{"compound": "amorphous InGaZnO4", "system": "In atom (with a share of the trapped electrons; neighbours O at 2.10, 2.13 and 2.14 Å; nearest metal In at 2.79 Å; 2.74 Å from the defect) at interstitial H (charge -1; as a hydroxyl; nearest metals Zn at 2.4 Å, Ga at 2.5 Å, Ga at 2.5 Å, In at 2.7 Å and Zn at 3.2 Å)", "method": "r2SCAN ΔSCF", "remark": "not checked against measurements; a learned potential made the glass; metals trap two of the electrons, and in HSE06 such forms are almost never as stable as charge +1; includes a lasting rearrangement of the glass; without the cell's charged background, about 0.2 eV higher per unit of positive charge", "In 3d core-level shift (CLS) from the mean In binding energy in the pristine film [eV]": -0.27}
{"compound": "amorphous InGaO_x (In/Ga = 2/1)", "system": "In atom (neighbours O at 2.09, 2.13, 2.15 and 2.15 Å; H at 1.83 Å; nearest metal Ga at 3.25 Å; 1.83 Å from the defect) at an O vacancy holding one H (charge +1; as H on metal; the missing O was bonded to 2 In and 1 Ga; nearest metals Ga at 1.9 Å, In at 2.0 Å, In at 2.1 Å, Ga at 3.4 Å and In at 3.6 Å)", "method": "HSE06 ΔSCF on r2SCAN geometries", "remark": "not checked against measurements; a learned potential made the glass; without the cell's charged background, about 0.2 eV higher per unit of positive charge", "In 3d core-level shift (CLS) from the mean In binding energy in the pristine film [eV]": 0.10}
{"compound": "amorphous phase of In-Ga-Zn-O with 4:2:3 cation stoichiometry", "system": "In atom (neighbours O at 2.06, 2.09, 2.09 and 2.13 Å; nearest metal Zn at 3.20 Å; 2.48 Å from the defect) at an O vacancy (charge +2; the missing O was bonded to 1 In, 1 Ga and 1 Zn; nearest metals Zn at 2.1 Å, Ga at 2.4 Å, In at 2.5 Å, In at 3.0 Å and Zn at 3.0 Å)", "method": "HSE06 ΔSCF on r2SCAN geometries", "remark": "not checked against measurements; a learned potential made the glass; without the cell's charged background, about 0.2 eV higher per unit of positive charge", "In 3d core-level shift (CLS) from the mean In binding energy in the pristine film [eV]": 0.64}
{"compound": "amorphous InZnO_x (In/Zn = 5/1)", "system": "metal atom (of those within 4 Å) whose 1s level changes most at interstitial H (charge +1)", "method": "HSE06 ΔSCF on r2SCAN geometries", "remark": "not checked against measurements; a learned potential made the glass; without the cell's charged background, about 0.2 eV higher per unit of positive charge", "In 3d BE shift vs. the defect-free film's In mean (average of 5 In sites) [eV]": 0.28, "lowest In 3d chemical shift from the mean indium binding energy in the defect-free film (5 sites where the atom is indium) [eV]": 0.20, "maximum ΔEB(In 3d) over 5 In-occupied sites, referenced to the mean for In in the defect-free film [eV]": 0.37}